Computed values

## MnP-type VAs in Pnma, (100) surface, 11.7 Å film
PBE results
work function: 4.74 eV